Calculations on the etch step CF4(g) → CF3 (on 1 O) + F (on 2 In) (CF4 breaking its C-F bond) on clean bixbyite-type In2O3(111) (1.78 nm² cell) with rev-vdW-DF2//r2SCAN+rVV10 (remark: not checked against measurements) yield a barrier height ΔE‡ above the adsorbed pre-reaction complex of 1.90 eV, an E(TS) − E(separated reactants) of 1.67 eV, a reverse activation energy of 3.66 eV and an overall activation energy (maximum energy increase from any state to any subsequent state) of 1.90 eV.
With DFT (r2SCAN), we obtain for an O atom (neighbours Ga at 1.85 Å (which has 4 O), Ga at 1.86 Å (3 O), Zn at 2.00 Å (5 O); 3.38 Å from the defect) at an O vacancy (charge +1; the missing O was bonded to 2 Ga and 2 Zn; nearest metals Zn at 1.9 Å, Ga at 2.0 Å, Ga at 2.5 Å, Zn at 2.6 Å and Zn at 3.1 Å) in amorphous Ga-Zn oxide (Ga:Zn = 1:1) (remark: not checked against measurements; a learned potential made the glass; this form is never the stable one in HSE06) a contact hyperfine parameter for O-17 of -27.8 MHz, a smallest-magnitude principal value of the ¹⁷O hyperfine tensor of -17.4 MHz, a principal ¹⁷O hyperfine coupling constant of intermediate magnitude of -17.5 MHz and a largest-magnitude principal value of the ¹⁷O hyperfine tensor of -48.5 MHz.
With RPBE//rev-vdW-DF2, we obtain for NH2NH(ads) → NH2N(ads) + H(ads) on the Mo(110) surface an Ea from the adsorbed reactant of 1.08 eV.
With DFT-LDA, we obtain for wurtzite AlN with 25% Sb on the cation sublattice (stress-free, one quasi-random Al36Sb12N48 cell) (remark: not checked against measurements) an a lattice parameter of 3.229 angstrom and a c of 5.141 angstrom.